Calculated properties

Calculations on a (010) slab of monoclinic Ge3SSeTe (Cm) (film thickness 4.0 Å) with LDA yield an IP of 5.0 eV.

Calculations on the (001) surface of perovskite YGaO3 (Pnma) (10.5 Å film) with GGA-PBEsol yield an electron affinity χ of 3.4 eV.

Calculations on Ti8CoRu11Ir4Al8 (I4mm) with r²SCAN+SOC yield a density of states within about 0.4 eV of the Fermi energy of 0.261 states/eV per atom.

With HSE, we obtain for a (001) slab of tetragonal lanthanum orthoantimonate (I41/a) (film thickness 5.8 Å) a mean nearest-neighbor separation of 1.972 angstrom, a film thickness (nucleus to nucleus) of 4.761 angstrom and a shortest interatomic contact of 1.875 angstrom.

With LDA, we obtain for BaS6 (C2/c) a formation enthalpy of -0.8 eV atom⁻¹.

Calculations on a (100) slab of tetragonal Sc5CN4 (I4/m) (film thickness 10.7 Å) with HISS yield a density of states within about 0.2 eV of the Fermi energy of 0.248 states/eV per atom.

With HSE, we obtain for tetragonal PdKCsH4 (I-4m2) a calculated largest Eg near the Fermi energy of 3.682 eV and a calculated electronic gap between occupied and empty levels of 3.682 eV.

With HSE, we obtain for a (100) slab of tetragonal W4Ta (I4/m) (film thickness 17.8 Å) (remark: doubtful: it includes the strain energy of another functional's geometry) a surface energy γ of 4.0 J/m2.

With MACE-MPA-0 (machine-learned potential), we obtain for a (100) slab of tetragonal NiLaGe (P4/nmm) (film thickness 4.2 Å) a surface energy γ of 0.9 J/m2.

Calculations on the (010) surface of LaCu2F6 (C2/m) (4.1 Å film) with GGA-PBEsol yield a work function φ of 5.5 eV.

Calculations on PrOI (Cmme) with HSE06+D3(BJ) yield a max. atomic spin moment ms of 1.914 Bohr magnetons.

Calculations on the (10-10) surface of BaAg2Al (P63/mmc) (11.9 Å film) with HSE (remark: doubtful: it includes the strain energy of another functional's geometry) yield a surface energy γ of 0.8 J/m2.

Calculations on a (11-20) slab of trigonal ZnCdBa2O2S2 (P3m1) (film thickness 6.1 Å) with r²SCAN yield a surface energy γ of 0.6 J/m2.

Calculations on neutral Vac_Au in cubic InAuNiRh (F-43m) (supercell size: 32 atoms) with r²SCAN+rVV10 yield a density of states within about 0.4 eV of the Fermi energy of 0.728 states/eV per atom.

Calculations on a (101) slab of tetragonal Bi2AuCa (P4/nmm) (film thickness 12.6 Å) with HISS (remark: doubtful: it includes the strain energy of another functional's geometry) yield a surface energy γ of 0.4 J/m2.

Calculations on Br_F in rhombohedral GaTlK2F6 (R-3) (substituted fraction x = 1/18) with r²SCAN+rVV10 yield a substitution energy of 2.1 eV.

Calculations on neutral Vac_Si (site 4 of 4) in monoclinic Pd3IrNb4Si4 (Pm) (supercell size: 24 atoms) with r²SCAN yield an average outward displacement of the defect's nearest neighbors of -0.075 angstrom and a displacement d_max of the most displaced host atom of 0.174 angstrom.

With LDA, we obtain for the (110) surface of Al2SiSe (I-42d) (10.1 Å film) (remark: doubtful: it includes the strain energy of another functional's geometry) a surface energy γ of 0.8 J/m2.

Calculations on Hg_Ag (10-fold site) in monoclinic AgSrO2 (C2/m) (substituted fraction x = 1/6) with r²SCAN yield a substitution energy of 0.0 eV.

Calculations on neutral Ti_Mo in trigonal MoTi5C4Si2 (P3m1) (48-atom cell, chemical potentials of the pure elements) with r²SCAN+SOC (remark: doubtful: it includes the strain energy of another functional's geometry) yield a formation energy E_f of -1.3 eV.

With r²SCAN+SOC, we obtain for the (010) surface of Ca2PtAu (Amm2) (7.8 Å film) a density of states within about 0.2 eV of the Fermi energy of 0.382 states/eV per atom.

With GGA-PBEsol, we obtain for tetragonal NiVBaP2 (I-4m2) a formation enthalpy of -0.9 eV atom⁻¹.

With SOGGA, we obtain for triclinic Pt4Ni3CoSe16 (P1) (remark: doubtful: it includes the strain energy of another functional's geometry) a mixing enthalpy with respect to P1 CoPtSe4 and P1 NiPtSe4 of -1.460 meV/atom.

Calculations on orthorhombic PbSn6GeSi4 (C222) with SOGGA yield a formation enthalpy of 0.2 eV atom⁻¹.